We ran rev-vdW-DF2 on atomic Br on Mo(111) and found that its zero-point energy change on adsorption (ΔZPE) is 0.02 eV, its net Bader charge of the adsorbate is -0.55 e, its adsorption-induced work function shift Δφ for a surface area of 1.2 nm² per adsorbate is 0.03 eV and its wavenumber of the stiffest harmonic adsorbate mode is 153 1/cm. When adsorbed CH3CH(CH3)CH2CH(CH3)CH3 on Ru(10-11) is calculated with rev-vdW-DF2, the zero-point energy change on adsorption (ΔZPE) is -0.05 eV, the net Bader charge of the adsorbate is 0.02 e, the adsorption-induced work function shift Δφ for a surface area of 0.93 nm² per adsorbate is -1.10 eV and the wavenumber of the stiffest harmonic adsorbate mode is 3013 1/cm. When Ti(CH3CH(CH3)O)4 adsorbed on Si-terminated C49-TiSi2(021) (axes a < c < b) is calculated with rev-vdW-DF2, the zero-point energy change on adsorption (ΔZPE) is 0.04 eV, the net Bader charge of the adsorbate is -0.70 e, the adsorption-induced work function shift Δφ for a surface area of 1.9 nm² per adsorbate is -1.20 eV and the wavenumber of the stiffest harmonic adsorbate mode is 3038 1/cm. We ran rev-vdW-DF2 on Si-terminated hexagonal MoSi2(10-11) with adsorbed CH2NH and found that its zero-point energy change on adsorption (ΔZPE) is 0.1 eV, its net Bader charge of the adsorbate is -1.28 e, its adsorption-induced work function shift Δφ for a surface area of 1.07 nm² per adsorbate is -0.53 eV and its wavenumber of the stiffest harmonic adsorbate mode is 3373 1/cm.